DFT results

Calculations on V3Cl8 [C2/m] with r²SCAN+U+rVV10 yield a calculated direct gap Eg^dir of 0.19 eV. Calculations on Sc3Fe [Pnma, orthorhombic] with r2SCAN meta-GGA yield a mean Bader atomic volume of scandium of 15.5 Å3 and a mean Bader atomic volume of iron of 33.6 Å3. With r2SCAN meta-GGA, we obtain for YAm5N6 [C2/m, monoclinic] a μ_Y of 0.06 μ_B. Calculations on Cs2Na2IrO4 [C2/m, monoclinic] with r2SCAN meta-GGA yield a total magnetic moment per atom of 0.00 μB per atom. With r²SCAN+rVV10, we obtain for potassium auride oxide [Pm-3m, cubic] a bulk modulus K of 24 GPa. Calculations on LaPuNI2Br [C2/m, monoclinic] with HSE06 hybrid DFT yield a calculated Eg of 2.02 eV. With r2SCAN meta-GGA, we obtain for LaPt2Zn5 [Immm, orthorhombic] an atomic volume of 18.0 A^3/atom. Calculations on Zr5Pb3Sb [P63/mcm, hexagonal] with r2SCAN meta-GGA yield an atomic volume of 23.1 A^3/atom.